Compound, Space group, System, Functional, Remark, Result
amorphous oxide with a metal composition of In:Ga:Zn = 1:3:6, -, "Zn atom (bonded to 4 O; 3.51 Å from the defect) at an O vacancy with one H 2.3 Å away (charge -1; as H on metal; the missing O was bonded to 1 Ga and 3 Zn; the metals nearest to the vacant site are Ga at 1.5 Å, Zn at 1.7 Å, Zn at 1.7 Å, Zn at 2.6 Å and In at 3.4 Å)", r2SCAN, "such values missed their lab check; a learned potential made the glass; metals trap two of the electrons, and in HSE06 such forms are almost never as stable as charge +1", ⁶⁷Zn NQCC (C_Q) 23.1 MHz; electric-field-gradient (EFG) asymmetry η 0.23
"Hf0.5Zr0.5O2:Ce (Pca2₁, Ce on 12.5% of cation sites)", -, "Hf14Zr14Ce4O64 SQS (one configuration), (001) film strained biaxially by +2%, collective polarization reversal with role reversal of polar and spacer layers", LDA, not checked against measurements, "ferroelectric switching energy barrier 22.4 meV per formula unit; ΔE between final and initial polarization states, E_final − E_initial, with dopants kept on their original sites 3.9 meV per formula unit; half the switched polarization along c 44.9 μC/cm2"
tetragonal P42/nmc ZrO2 with Gd substituting 12.5% of the cation sites and charge-compensating vacancies on 3.12% of the O sites, -, "film constrained in plane to the (001) net of the polar phase, biaxially strained by +2%, own lowest-energy orientation, alloy modeled by one Zr28Gd4O62 SQS", r2SCAN+rVV10, "the tetragonal cell is distorted, and is tetragonal only on average", mean BEC of Gd 3.99 e; mean BEC of Zr 5.26 e; mean BEC of O -2.63 e
2H-MoSe2 (P63/mmc) with a substitutional Br_Se density of 3.2×10²⁰ cm⁻³ (1% of the Se sublattice), -, "bulk layered compound, periodic impurities in the neutral charge state, lattice vectors from r2SCAN+rVV10 before doping, SOC off", LAK on r2SCAN+rVV10 geometries, not checked against measurements; its carriers are neither clearly free nor bound, "valence-band shift ΔEv relative to the undoped crystal, aligned at the host cores -0.013 eV; spectral weight PKm(k) of the valence band edge state 99 %; Br character of the VBM 0.1 %; energy of the minority-spin valence band edge relative to the majority-spin edge 0.017 eV"
bare amorphous Al2O3, -, "one impact of a neutral 15 eV Ar atom, along the surface normal, targeted 0.1 Å off the highest Al atom, path 0.10 Å from Al (0.5 Å below the top) and 1.69 Å from O (at the top), 0 K slab", r2SCAN molecular dynamics, "not checked against measurements; one trajectory, not a mean; a learned potential made the glass", "broken-bond count in the slab among the atoms that remain, after relaxation 1; number of bonds formed in the slab between the remaining atoms after relaxation 3"
self-diffusion in the molybdenum crystal lattice, -, -, RPBE, the same calculation in r2SCAN missed its lab check, migration barrier of the Mo self-interstitial 0.06 eV
zircon-type ZrSiO4, -, "aluminum–vacancy defect pair (Al_Si–v_O), lowest-energy structure taken separately for each charge", HSE06, not checked against measurements, "relaxation volume for q = +1, EF at the VBM 3.4 Å3; defect relaxation volume in charge state +1 at EF = E_CBM 7.8 Å3; change in formation energy per unit tensile biaxial strain in the (001) plane for charge state +1 with the Fermi level at the valence band maximum -41 meV/%; minimum ∂E_form/∂ε over orientations, uniaxial tension along [100] with lateral relaxation, charge state +1, Fermi level at Ev -91 meV/%; maximum strain derivative of the defect formation energy over orientations, uniaxial tension along [100], charge state +1, Fermi level at the VBM 52 meV/%"
substitutional V on the Mo site in amorphous MoN, -, average over sites, RPBE on r2SCAN geometries, not checked against measurements; a learned potential made the glass, E_sub with μ_V and μ_Mo set to the bulk elements -1.10 eV
amorphous oxide with a metal composition of In:Ga:Zn = 1:4:1, -, "O atom (bonded to 1 In and 2 Ga; 2.71 Å from the defect) at an O vacancy holding one H (charge +1; as H on metal; the missing O was bonded to 1 In and 2 Ga; nearest metals Ga at 2.0 Å, In at 2.1 Å, Ga at 2.2 Å, Ga at 3.1 Å and In at 3.6 Å)", r2SCAN, such values missed their lab check; a learned potential made the glass, NQCC C_Q for ¹⁷O 5.19 MHz; electric-field-gradient (EFG) asymmetry η 0.53
V_O–NH complex near the m-HfO2(001)/a-SiO2 interface, -, "0.7 Å from interface 1, on the monoclinic HfO2 side", r2SCAN, one site in one model; the passivant doesn't stay bonded at the defect; the defect moves or rebonds away from this site; not checked against measurements, binding energy (positive if bound) relative to a free NH radical (Fermi level at the VBM of monoclinic HfO2) 3.25 eV
intact O2 molecule in the interstitial space of amorphous In–Ga–Zn oxide (In/Ga/Zn = 3/1/1), -, -, HSE06, "a learned potential made the glass; not checked against measurements, and a related check on crystals missed", (0/-2) transition level SD over void-adjacent sites 0.20 eV; (-1/-2) transition level SD over void-adjacent sites 0.27 eV
NbAl3, No. 139, "D0₂₂ structure, hydrostatic tension", r2SCAN, not checked against measurements, theoretical isotropic tensile strength σth (first peak in true stress) 23.4 GPa; mean linear engineering strain at peak stress 16 %; theoretical strength σth as a fraction of the triaxial elastic modulus 3B 0.057
*PH2 → *PH + *H on Ni2Al3(10-11) (Al-terminated), -, -, optB88-vdW//rev-vdW-DF2, not checked against measurements, ΔE of reaction with adsorbates at infinite separation -0.41 eV
AlAs, No. 216, "[111] tensile test at a constant confining pressure of 8 GPa, other stresses relaxed, stress and strain measured from the hydrostatically compressed state", r2SCAN, -, true axial stress σt under 15% tensile strain 21.1 GPa; true axial stress σt under 17.5% tensile strain 23.1 GPa; true axial stress σt under 20% tensile strain 24.5 GPa; true axial stress σt under 22.5% tensile strain 24.7 GPa; true axial stress σt under 25% tensile strain 24.2 GPa
amorphous Ga-Zn oxide (Ga:Zn = 1:5), -, "O atom (neighbours Ga at 1.82 Å (which has 3 O), Zn at 1.92 Å (4 O), Zn at 1.96 Å (4 O); 3.21 Å from the defect) at an O vacancy holding one H (charge 0; as H on metal; the missing O was bonded to 1 Ga and 2 Zn; nearest metals Zn at 1.6 Å, Ga at 1.9 Å, Zn at 1.9 Å, Zn at 3.1 Å and Zn at 3.5 Å)", r2SCAN, not checked against measurements; a learned potential made the glass; it may ionize in a larger cell; this form is never the stable one in HSE06, ¹⁷O Fermi contact term -48.5 MHz; smallest-magnitude principal value of the ¹⁷O hyperfine tensor -35.3 MHz; principal ¹⁷O HFCC (middle in magnitude) -35.6 MHz; principal ¹⁷O hyperfine coupling constant of largest magnitude -74.7 MHz
N_O-H complex near the a-Al2O3/a-InGa3Zn2O8 interface, -, 2.5 Å from interface 1 on the amorphous InGa3Zn2O8 side, HSE06, one site in one model; shallow levels aren't counted; the passivant doesn't stay bonded at the defect; includes a wider rearrangement of the stack; a more oxidized form may be more stable, preferred charge state for a Fermi level at the valence band top of amorphous InGa3Zn2O8 6 e; defect charge state with the Fermi level at the conduction band edge of amorphous InGa3Zn2O8 0.00 e